## rhombohedral AlGeTe<sub>3</sub> [R-3]
r²SCAN+D4 results
remark: without LO-TO splitting
highest Γ-point phonon frequency: 295 cm^-1

## monoclinic Er<sub>3</sub>ScS<sub>6</sub> [P2<sub>1</sub>/m]
r²SCAN+rVV10 results
E<sub>form</sub>: -2.37 eV per atom